First-principles data

Task: estimate the r²SCAN result for rhombohedral In3GaSe6 (#146) (in the In3GaS6 lattice).
Answer: theoretical lowest direct bandgap 0.944 eV

Q: What does rVV10 give for orthorhombic H2HgNCl (#51) (-0.5% axial strain in the [010] direction)?
A: The theoretical lowest direct bandgap is 2.381 eV.